Simulation summary

Formula; Symmetry; Case; Method; Remark; Result; observed
Ag1 Al2 Cu1; #160; Au-for-Cu substitution, Au doping level: 25%; r2SCAN; -; N(E) within ~0.4 eV of EF 0.287 states/eV per atom; -
C1 In1 Nb1 Sc1; #186; (10-10) face, thickness t = 14.1 Å; PBEsol; -; vacuum work function 2.7 eV; -
ordered CsCl0.5Br0.5; #123; Se-for-Cl substitution, 1 of 8 replaced; r2SCAN+rVV10; doubtful: it includes the strain energy of another functional's geometry; substitution energy 3.5 eV; -
Nb1 O5 Ta1; #25; neutral Nb-on-Ta antisite defect, 28-atom supercell, elemental reference states; MACE-MPA-0 (machine-learned potential); -; ΔEf 1.1 eV; -
Pt2GeSi; -; (001) film, about 11 Å thick (on the ordered crystal's own axes), with Sn for the outermost Si; PBEsol; -; vacuum work function 4.4 eV; -
Ba3Zr2Nb2O12; R-3m; -; SevenNet-l3i5 (machine-learned potential); -; atomic volume 15 Å3/atom; -
Ti2HfCN2; P-3m1; W substituting for Ti, 1 in 8; PBE; doubtful: it includes the strain energy of another functional's geometry; substitution energy 2.3 eV; -
Ba3 O9 Ru2 Zr1; #194; Sc-for-Ba substitution (site 1 of 2), 1 of 6 replaced; PBE; -; "N(E) within ~0.4 eV of EF 0.401 states/eV per atom; spin polarisation of the electronic states near the Fermi level -25.51 %; total spin moment per cell 2.821 μB; max. atomic spin moment ms 0.688 μB"; -
Ag1 Au1 Mg2; #225; -; PW91; -; theoretical band gap 0.0 eV; -
rock-salt scandium(III) nitride; #225; -; r2SCAN; -; maximum zone-centre phonon frequency ω_max of the modelled cell 550.1 cm-1; -
Al2 In1 N3; #164; -; HSE06; -; theoretical band gap 3.7 eV; -
ordered Ba0.5Sr0.5; #221; -; PBEsol; -; "N(E) within ~0.4 eV of EF 1.447 states/eV per atom; isotropic shear modulus μ (Hill approximation) 6.06 GPa; E_VRH 15.29 GPa; mixing energy relative to Sr and Ba in the Im-3m structure 0.821 meV atom⁻¹; isotropic Poisson ratio (VRH) 0.262; longitudinal sound velocity vl (polycrystalline) 2.352 km s⁻¹"; -
Co2 Ni1 Si6; #139; (100) face, thickness t = 3.8 Å; PBEsol; -; N(E) within ~0.2 eV of EF 0.468 states/eV per atom; -
Al2 Ga1 In9 Se9 Te3; #157; -; PBE0; -; theoretical band gap 1.9 eV; -
CoP2; P21/c; (001) surface, 10.2 Å film; PBE; -; surface formation energy 1.2 J m⁻²; -
NaCl-type baria; -; (001) face, thickness t = 11.2 Å; rev-vdW-DF2; -; IP 3.3 eV; BaO (Fm-3m): ionisation energy = 5 eV (photoemission threshold)
LiCoAs; P4/nmm; neutral As-on-Co antisite, 24-atom cell; LDA; -; N(E) within ~0.4 eV of EF 0.598 states/eV per atom; -
hexagonal gallium monophosphide; -; (11-20) face, thickness t = 7.7 Å; PBEsol; -; surface formation energy 0.8 J m⁻²; GaP (F-43m): surface energy = 1.5 J/m² (single crystal, (110) face, indentation bend fracture)
Hf1 K1 O6 Sc1 Sn1; #6; -; PBE; -; "mean high-frequency relative permittivity 4.194; n_avg (long-wavelength limit, mean over directions) 2.048"; -
ordered AlP0.75As0.25; #8; (010) face, thickness t = 7.8 Å; PBEsol; -; IP 5.7 eV; -
C1 Ge1 Si2; #115; -; PET-OMat-S (machine-learned potential); -; K0 113 GPa; -
Ir1 Zr2; #140; vanadium-for-Zr substitution, 1 of 16 replaced; PBEsol; -; N(E) within ~0.4 eV of EF 1.158 states/eV per atom; -
O8 Pb1 Si1 Zr2; #119; -; PBE; -; formation energy per atom -2.4 eV/atom; -
C1 N2 Ti3; #71; (001) face, thickness t = 4.5 Å; PET-OMAD-S (machine-learned potential); -; surface formation energy 3.1 J m⁻²; -
ordered Mg0.2Hg0.6Zn0.2Te; #44; (100) face, thickness t = 4.5 Å; optB88-vdW; -; conduction band minimum below the vacuum level 3.5 eV; -
Cu2 Sb2 Sr1; #129; (100) face, thickness t = 11.3 Å; r2SCAN; -; N(E) within ~0.2 eV of EF 0.288 states/eV per atom; -
Bi1 Cu1 O1 Te1; #129; (100) face, thickness t = 8.0 Å; PBE+D3; -; conduction band minimum below the vacuum level 3.7 eV; -
As1 In3 P2; #119; (100) face, thickness t = 8.4 Å; HSE06@PBE; -; IP 5.4 eV; -
ordered InTe0.5Se0.5; #160; -; r2SCAN+D4; -; directional harmonic mean hole mass ⟨1/mh*⟩⁻¹ 0.212 mₑ; -
Co1 Ni2 Si6; #139; (100) face, thickness t = 5.7 Å; r2SCAN; -; N(E) within ~0.2 eV of EF 0.494 states/eV per atom; -
trigonal BaSi2; P-3m1; K substituting for Ba, 1 in 9; PBE; -; substitution energy 1.2 eV; -
lithium bismuthate (LiBiO3); #167; (11-20) face, thickness t = 8.1 Å; PBEsol; -; "average distance from each atom to its closest neighbor 1.968 Å; slab thickness d between the centres of the outermost atoms 7.307 Å; shortest interatomic distance 1.863 Å"; -